rSCAN run on orthorhombic SnSi4C (Imm2, orthorhombic) finished: D(E) averaged from about 0.2 eV below to about 0.2 eV above EF = 0.113 states/eV per atom
LDA (VWN) run on cubic ScLi4Sn (F-43m, cubic) finished: D(E) averaged from about 0.2 eV below to about 0.2 eV above EF = 0.851 states/eV per atom
r2SCAN run on rhombohedral TaNbV2O6 (R3, rhombohedral) finished: D(E) averaged from about 0.2 eV below to about 0.2 eV above EF = 0.262 states/eV per atom, near-EF spin polarization = -83.15 %, largest local magnetic moment (spin contribution) = 1.975 μ_B
LDA run on orthorhombic Ti3Ru5 (Cmmm, orthorhombic) finished: D(E) averaged from about 0.2 eV below to about 0.2 eV above EF = 1.025 states/eV per atom